- CoS8Ti4 in C2/m: r²SCAN magnetization M 0.1 Bohr magnetons per atom
- O5SiV2 in Fddd: r2SCAN+U magnetization M 0.0 Bohr magnetons per atom
- delta-NV: r²SCAN magnetization M 0.0 Bohr magnetons per atom
- Br4Gd3O4U in Amm2: r2SCAN+rVV10 magnetization M 0.0 Bohr magnetons per atom
- PSY4 in C2/m: r2SCAN+rVV10 magnetization M 0.0 Bohr magnetons per atom
- Ca2O8V3 in C2/m: r2SCAN+U magnetization M 0.2 Bohr magnetons per atom
- Nb2VS6 in C2/m: r2SCAN+rVV10 magnetization M 0.0 Bohr magnetons per atom
- LaNiO2 in P4/mmm: r²SCAN magnetization M 0.0 Bohr magnetons per atom